Computed values

rev-vdW-DF2 predicts that Cs$_{4}$Ba$_{3}$Bi(CO$_{3}$)$_{4}$SeF$_{3}$ (P$\bar{6}$m2) has a formation energy of -2.21 eV per atom.
HSE gives Na$_{2}$CaSiS$_{4}$ (P2$_{1}$2$_{1}$2) a formation energy of -1.40 eV per atom.
HSE gives PdPtSe2 (R-3m) a formation energy of -0.27 eV per atom.
r²SCAN predicts that TaWB$_{2}$ (Imma) has a formation energy of -0.63 eV per atom.
r2SCAN+rVV10 gives Sr$_{3}$PbSeS$_{3}$ (P4/mmm) a formation energy of -2.01 eV per atom.
HSE gives SnSe (Cmc2$_{1}$) a formation energy of -0.43 eV per atom. When SnSe (Pnma) is measured, the formation enthalpy is -88.7 kJ/mol (298.15 K).
rev-vdW-DF2 predicts that SnICl (Pnma) has a formation energy of -0.83 eV per atom.
HSE06+D3 predicts that NdSmO$_{3}$ (R$\bar{3}$) has a formation energy of -3.54 eV per atom.
r²SCAN gives Be3As2 (P42/nmc) a formation energy of -0.17 eV per atom.
r²SCAN predicts that BiGaSb$_{2}$O$_{8}$ (C2/c) has a formation energy of -1.65 eV per atom.
r2SCAN+D4 gives Ge$_{4}$SeS$_{3}$ (P$\bar{1}$) a formation energy of -0.27 eV per atom.
r²SCAN gives BiVO$_{4}$ (R3m) a formation energy of -1.99 eV per atom.
r²SCAN gives Sr2PtSb2 (Cmc21) a formation energy of -1.05 eV per atom.
r²SCAN predicts that AlNbO$_{4}$ (I4$_{1}$md) has a formation energy of -3.05 eV per atom.
r²SCAN gives Li$_{3}$Pd$_{2}$Tl$_{4}$ (P$\bar{3}$m1) a formation energy of -0.28 eV per atom.
r²SCAN predicts that Sc$_{7}$Se$_{6}$S (R$\bar{3}$) has a formation energy of -1.86 eV per atom.